Task: estimate the MACE-MPA-0 (machine-learned potential) result for Rb$_4$HICl$_2$ (Cmmm, No. 65).
Answer: K$_0$ 15 GPa

Q: What does DFT-PBEsol give for ZrCu6Al (P4/mmm)?
A: The K$_0$ is 145 GPa.